When monoclinic Al₅InNP₃As₂ [Pm, monoclinic] is calculated with r2SCAN, the average first-shell bond length around the In site is 2.234 angstrom.
We ran r2SCAN on monoclinic In₂Al₄N₃As₃ [Cm, monoclinic] (using the Ga₂Al₄N₃As₃ cell parameters) (remark: doubtful: the result may have an error that comes from the set-up or the analysis) and found that its average first-shell bond length around the In site is 2.308 angstrom.
We ran r2SCAN on monoclinic In₄PAsBiSb [Pm, monoclinic] and found that its average first-shell bond length around the In site is 2.733 angstrom.
When monoclinic AuIn [P2₁/m, monoclinic] is calculated with r2SCAN, the average first-shell bond length around the In site is 2.938 angstrom.
When monoclinic Ni₂Cu₄In₇Sn [Pm, monoclinic] is calculated with r2SCAN, the average first-shell bond length around the In site is 2.784 angstrom.
We ran r2SCAN on trigonal In₃NP₂ [P3m1, trigonal] (remark: doubtful: the result may have an error that comes from the set-up or the analysis) and found that its average first-shell bond length around the In site is 2.421 angstrom.